[r2SCAN meta-GGA] CuInMg2Se4 [Cm], Sn dopant on an In site, 1 out of 6 (remark: doubtful: the moment doesn't fit the electron count, so bands are partly filled on this k-mesh): total spin moment per cell = 0.750 Bohr magnetons, largest atomic spin magnetic moment = 0.113 Bohr magnetons
[HSE06+D3(BJ)] In5GaSe6 [P3m1], Pb substituting for In (site 2 of 5), 1 in 20 (remark: doubtful): total spin moment per cell = 0.500 Bohr magnetons, largest atomic spin magnetic moment = 0.092 Bohr magnetons
[DFT (PBEsol)] ordered Ga0.5Al0.5P0.25As0.75 [Pmm2], neutral interstitial H, 32 atoms/cell (remark: doubtful: the moment doesn't fit the electron count, so bands are partly filled on this k-mesh): total spin moment per cell = 0.748 Bohr magnetons, largest atomic spin magnetic moment = 0.036 Bohr magnetons
[r2SCAN meta-GGA] I3MnRb [P-1], Br dopant on an I site (4-fold site), 1 out of 18: total spin moment per cell = 0.000 Bohr magnetons, largest atomic spin magnetic moment = 4.484 Bohr magnetons
[r2SCAN+rVV10] iron vanadate [Pnc2], Pb dopant on a Fe site, 1 out of 4 (remark: not the ground state): total spin moment per cell = 14.01 Bohr magnetons, largest atomic spin magnetic moment = 3.984 Bohr magnetons
[HSE06 hybrid DFT] La2LuO6Sc [P-6m2], Cl dopant on an O site (next to 3 Lu), 1 out of 24: total spin moment per cell = 1 Bohr magnetons, largest atomic spin magnetic moment = 0.057 Bohr magnetons
[TM] ordered In0.25Al0.75N [Amm2], neutral vacant N site (next to 3 Al and 1 In), 32 atoms/cell: total spin moment per cell = 0.969 Bohr magnetons, largest atomic spin magnetic moment = 0.084 Bohr magnetons
[BEEF-vdW] β-gallium selenide, Ir dopant on a Ga site, 1 out of 16 (remark: doubtful): total spin moment per cell = 0.223 Bohr magnetons, largest atomic spin magnetic moment = 0.133 Bohr magnetons
[rVV10] selenium dioxide [P212121], Cl dopant on an O site (1-fold site), 1 out of 16: total spin moment per cell = 1 Bohr magnetons, largest atomic spin magnetic moment = 0.200 Bohr magnetons
[HSE06 hybrid DFT] CdZnSi2As4 [I-4], Au substituting for Zn, 1 in 8 (remark: doubtful): total spin moment per cell = 1 Bohr magnetons
[vdW-DF2] ordered WSe1.5Te0.5 [P2/m], As dopant on a Te site, 1 out of 4 (remark: doubtful): total spin moment per cell = 0.001 Bohr magnetons, largest atomic spin magnetic moment = 0.000 Bohr magnetons
[r2SCAN+D3(BJ)] Al7As5P2 [Cm], neutral vacant As site (site 4 of 5), 42 atoms/cell: total spin moment per cell = 1 Bohr magnetons, largest atomic spin magnetic moment = 0.097 Bohr magnetons
[r2SCAN+rVV10] eulytite (bismuth orthosilicate), W dopant on a Bi site, 1 out of 8: total spin moment per cell = 3 Bohr magnetons
[r2SCAN meta-GGA] In2O6SnSr [R3], neutral vacant In site (site 2 of 2), 40 atoms/cell: total spin moment per cell = 3 Bohr magnetons, largest atomic spin magnetic moment = 0.294 Bohr magnetons
[r2SCAN meta-GGA] altaite (lead telluride), Re dopant on a Pb site, 3.7% Re doping (remark: doubtful: the moment doesn't fit the electron count, so bands are partly filled on this k-mesh): total spin moment per cell = 1.43 Bohr magnetons, largest atomic spin magnetic moment = 1.100 Bohr magnetons
[r2SCAN meta-GGA] hcp Ni [P63/mmc], Ir substituting for Ni, 1 in 36 (remark: doubtful): total spin moment per cell = 25.14 Bohr magnetons
[r2SCAN+D3(BJ)] ordered Hf0.5Zr0.5S1.75Se0.25 [P3m1], P dopant on a S site (site 1 of 7), 1 out of 28 (remark: doubtful): total spin moment per cell = 0.999 Bohr magnetons
[r2SCAN meta-GGA] Hg3Zn5FeSe9 [Cm], close pair: total spin moment per cell = 8 Bohr magnetons, largest atomic spin magnetic moment = 3.465 Bohr magnetons
[optPBE-vdW] manganese sulfide [Cmc21], N dopant on a S site, 1 out of 16: total spin moment per cell = 1 Bohr magnetons, largest atomic spin magnetic moment = 3.495 Bohr magnetons
[optB86b-vdW] N6WZr3 [Cmc21], neutral vacant Zr site (site 1 of 2), 40 atoms/cell (remark: doubtful): total spin moment per cell = 0.314 Bohr magnetons, largest atomic spin magnetic moment = 0.061 Bohr magnetons
[r2SCAN+rVV10] WZ indium phosphide, Mo dopant on an In site, 1 out of 18: total spin moment per cell = 1 Bohr magnetons, largest atomic spin magnetic moment = 0.661 Bohr magnetons
[vdW-DF2] Ba2Na2O2S4U [P-1], P dopant on an O site, 1 out of 6: total spin moment per cell = 1 Bohr magnetons, largest atomic spin magnetic moment = 0.962 Bohr magnetons
[rVV10] UAsS [I4/mmm], neutral As vacancy, 30-atom cell (remark: doubtful): total spin moment per cell = 21.35 Bohr magnetons
[DFT-LDA] RbBiF6 [R-3], neutral F vacancy, 24-atom cell: total spin moment per cell = 1 Bohr magnetons, largest atomic spin magnetic moment = 0.348 Bohr magnetons
[r2SCAN meta-GGA] antiferrodistortive strontium titanate, Mg dopant on a Ti site, 1 out of 8 (remark: doubtful): total spin moment per cell = 0.313 Bohr magnetons, largest atomic spin magnetic moment = 0.042 Bohr magnetons
[DFT (PBEsol)] ferroelectric lithium tantalate [R3c], Ni dopant on a Li site, 1 out of 8: total spin moment per cell = 1 Bohr magnetons, largest atomic spin magnetic moment = 1.010 Bohr magnetons
[DFT (PBEsol)] Ca2IKO6 [R3], Sr dopant on a K site, 1 out of 4 (remark: doubtful): total spin moment per cell = 0.387 Bohr magnetons, largest atomic spin magnetic moment = 0.018 Bohr magnetons
[DFT-LDA] MgAgAs-type GePtTi, Cr dopant on a Ti site, 12.5% Cr doping: total spin moment per cell = 2 Bohr magnetons, largest atomic spin magnetic moment = 2.279 Bohr magnetons
[TASK] ordered BaS0.25Se0.75 [R-3m], neutral vacant Ba site (next to 3 S and 3 Se), 32 atoms/cell: total spin moment per cell = 1.988 Bohr magnetons, largest atomic spin magnetic moment = 0.196 Bohr magnetons
[r2SCAN meta-GGA] ZnGeO3 [Pnma], Pd substituting for Zn, 1 in 8: total spin moment per cell = 2 Bohr magnetons, largest atomic spin magnetic moment = 1.309 Bohr magnetons
[r2SCAN+D3(BJ)-ATM] ordered Rb0.5Li0.5AgBr2 [I222], Cd dopant on an Ag site, 1 out of 8: total spin moment per cell = 1 Bohr magnetons, largest atomic spin magnetic moment = 0.277 Bohr magnetons
[rMS-RPBEl] Mg15Mn [P-6m2], neutral vacant Mg site (site 5 of 5), 48 atoms/cell (remark: doubtful): total spin moment per cell = 12.31 Bohr magnetons